Calculated properties

compound & symmetry & system & theory & result \\
\hline
Mo$_{3}$B$_{4}$ & Immm, No. 71 & - & DFT (r2SCAN) & average volume per atom 10 Å³ per atom \\
Pt$_{5}$Mn$_{3}$ & Cmmm, No. 65 & (001) facet & DFT (r2SCAN) & surface energy γ 2.1 J/m2 \\
Hf$_{3}$N & R$\bar{3}$c, No. 167 & (0001) facet & DFT (r2SCAN) & surface energy γ 2.3 J/m2 \\
Au2SiF8 & P-1 & (01-1) surface & r2SCAN+rVV10 & ionization potential 9.0 eV \\
MoTiC$_{2}$ & R$\bar{3}$m, No. 166 & - & DFT (r2SCAN) & net spin moment 0.0 μB per atom \\
Er$_{3}$Ca$_{2}$Te$_{6}$ & C2/m, No. 12 & - & phonons alone in r2SCAN, at 300 K & electron mean free path λ at room temperature (r2SCAN) 11.6 nm \\
Cs5K4Au & I4/mmm & - & DFT (r2SCAN) & compression modulus 3 GPa \\
ZnCd$_{2}$MgSe$_{4}$ & I$\bar{4}$, No. 82 & - & hybrid DFT (HSE06) & calculated energy band gap 2.2 eV \\